Computed values

SevenNet-0 (machine-learned potential) run on rhombohedral Zr3HfY3LaO14 (R-3m) finished: single-crystal elastic constant C44 = 84.99 GPa, Γ-point frequency of the computational cell's topmost phonon branch = 762.2 cm^-1, LaY3Hf4O14–LaY3Zr4O14 mixing energy (R-3m endmembers as reference) = -1.001 meV atom⁻¹, ν_VRH = 0.287, polycrystalline longitudinal sound velocity = 6.714 km/s, polycrystalline transverse sound velocity = 3.671 km/s
DFT (PBEsol) run on rhombohedral Zn6MgSe7 (R3m), neutral vacancy on the selenium sublattice (site 6 of 7), 42-atom supercell, referenced to the pure elements finished: defect formation enthalpy ΔH_f = 3.5 eV
DFT (LDA) run on rhombohedral Al6GaSb7 (R3m), neutral vacancy on the antimony sublattice (site 2 of 7), 42-atom supercell, referenced to the pure elements (remark: doubtful: it includes the strain energy of another functional's geometry) finished: defect formation enthalpy ΔH_f = 3.9 eV
HSE03 run on La2CuZn4Ga3 (C222) finished: near-Fermi-level density of states (DOS, window half-width ≈ 0.4 eV) = 0.402 states/eV per atom